Computed values

We ran PBEsol ΔSCF on r2SCAN+rVV10 geometries on an F atom (bonded to Hf of the surface) of intact adsorbed ClF3 on monoclinic HfO2(-111) fluorinated to 18.3 F atoms/nm² (coverage 0.76 per nm²) (remark: its lab check passed, but had no case like this; the surface is metastable, as it has a lower form; partly dissociated, with a bond stretched by over 18%; a bond of the surface opens) and found that its F 1s core ionization energy (relative to the vacuum level of the surface with no adsorbate, calibrated using one experimental peak) is 691.62 eV.
We ran r2SCAN with a full core hole on an O atom (neighbours Ga at 1.91 Å (which has 5 O), In at 2.08 Å (5 O), In at 2.12 Å (6 O)) in amorphous In-Ga-Zn-O (In:Ga:Zn = 3:2:1) (defect-free, quenched sample 3, 1 eV broadening, energy scale calibrated to ZnO's measured peak) (remark: such values missed their lab check; a learned potential made the glass) and found that its O K-edge absorption threshold (taken at a cross-section of 0.25 Mb) is 531.65 eV, its O K-edge absorption centroid position in the 528–548 eV window is 538.69 eV, its energy of the 1st of 3 peaks in the oxygen K-edge X-ray absorption spectrum is 533.6 eV, its absorption peak position E_peak at the O K edge (peak 2 of 3) is 539.6 eV and its O K-edge XANES peak position (peak 3 of 3) is 546.5 eV.